{"formula": "SrGe2As2", "case": "2D sheet", "xc": "r²SCAN", "electron affinity [eV]": 3.68}
{"formula": "(110) Cu2Pd3W surface", "sg": "No. 123", "case": "3.9 Å thick film", "xc": "r²SCAN", "surface energy [J/m²]": 1.99}